First-principles data

At the r2SCAN+rVV10 with HSE06 band edges level, the Te_i defect in ordered Cd0.5Zn0.5Te (P-4m2) shows a zero-phonon line for electron capture in charge state +1 of 1.58 eV, a reorganization energy for electron capture by the q = +1 defect of 0.16 eV, an avg. phonon energy (e⁻ capture at q = +1) of 18 meV, a lower limit on the Huang–Rhys factor for electron capture by a center of charge +1 of 9.1, a classical electron capture barrier ΔE_b (initial charge +1) of 3.16 eV and a vertical emission energy for radiative electron capture by the +1 state of 1.42 eV.
At the r2SCAN with HSE06 band edges level, the V_Sr defect in Sr3GaN3 (P6_3/m) (remark: further charges may be stable) shows a ZPL energy for hole capture by the -1 charge state of 0.88 eV and a relaxation energy E_rel (hole capture, initial charge -1) of 0.57 eV.